First-principles data

Within r²SCAN, BaHg4 (I4/mmm) is found to have an absorption of a small sphere in water (400 to 700 nm) of 18 μm²/μm³ and an absorption of a small sphere in water (700 to 1350 nm) of 4.7 μm²/μm³.
the rubidium plutonium fluoride RbPu<sub>2</sub>F<sub>8</sub> (C2/m) was studied in r2SCAN+U, where its sizes of spin moments (with spin-orbit coupling, Pu) equals 3.86 μB and its net spin moment (with spin-orbit coupling) equals 8.68 μB per formula unit.
the cesium vanadium iodide Cs<sub>2</sub>VI<sub>6</sub> (R-3m) was studied in r²SCAN, where its mean spins with what they induce (V) equals 1.14 μB.
Within r2SCAN+SOC, B<sub>12</sub>H<sub>12</sub>K<sub>2</sub> (Fm-3) is found to have a valence spin splitting of 0.00 meV, a valence spin splitting coefficient α of 0.00 eV Å, a conduction spin splitting of 0.00 meV and a conduction spin splitting coefficient α of 0.00 eV Å.